| compound | space group | system | theory | remark | result |
|---|---|---|---|---|---|
| tetragonal ScPd$_{5}$Ag$_{2}$ | I4/mmm | (100) slab, 4.0 Å film | WC | - | WF 4.5 eV |
| monoclinic Zr$_{5}$NbC$_{5}$ | C2/m | - | vdW-DF3-opt2 | doubtful: it includes the strain energy of another functional's geometry | E$_{f}$ -0.9 eV atom⁻¹ |
| Ti4CSb2 | I4/mmm | (001) surface, 21.0 Å film | r2SCAN+SOC | - | WF 3.7 eV |
| Pt$_{3}$TeSe$_{5}$ | - | 2D sheet | HSE | - | calculated largest spacing between adjacent energy levels near the Fermi level 1.772 eV; calculated E$_{LUMO}$ − E$_{HOMO}$ 1.772 eV |
| Cd4Se3Te | Pc | Sb substituting for Te, 1 in 4 | r²SCAN | - | unit cell dimension a 8.497 Å; lattice parameter b 7.701 Å; c lattice constant 8.347 Å; doped-site bond distance d$_{avg}$, averaged over the 4 nearest neighbours 2.769 Å; per-atom volume change ΔV/V$_{0}$ -0.103 % |
| tetragonal HfPt$_{2}$Ag | P4/mmm | neutral carbon interstitial defect, 32-atom cell | mBEEF | - | near-Fermi-level density of states (DOS, window half-width ≈ 0.4 eV) 0.274 states/eV per atom |
| Co2Zn2SnSi | Amm2 | - | PBEsol+DMFT | - | largest long-lived d-shell local moment in the paramagnetic state 0.127 Bohr magnetons; largest equal-time local magnetic moment of any d shell 1.316 Bohr magnetons; ratio of the quasiparticle effective mass to the band mass 1.277 |
| orthorhombic YSc$_{6}$N$_{7}$ | Immm | arsenic substitutional on nitrogen (site 4 of 4), 1 in 14 | r2SCAN+D3(BJ) | - | substitution energy 4.1 eV |
| monoclinic Pt$_{3}$In | C2/m | germanium substitutional on indium, 1 in 8 | r²SCAN | - | near-Fermi-level density of states (DOS, window half-width ≈ 0.4 eV) 0.575 states/eV per atom |
| tetragonal UAsS | I4/mmm | neutral sulfur monovacancy, 30-atom cell | SOGGA | - | near-Fermi-level density of states (DOS, window half-width ≈ 0.4 eV) 1.782 states/eV per atom; spin polarisation near the Fermi level 66.44 %; max. atomic spin moment m$_{s}$ 2.081 Bohr magnetons |
| orthorhombic Ag$_{2}$Cu$_{2}$O$_{3}$ | C222 | - | GGA-PBEsol | - | total spin moment per cell 2.111 Bohr magnetons; max. atomic spin moment m$_{s}$ 0.171 Bohr magnetons |
| tetragonal ScHf$_{2}$Ga$_{9}$ | P4/mmm | neutral scandium self-interstitial, 48-atom cell | rev-vdW-DF2 | - | near-Fermi-level density of states (DOS, window half-width ≈ 0.4 eV) 0.369 states/eV per atom |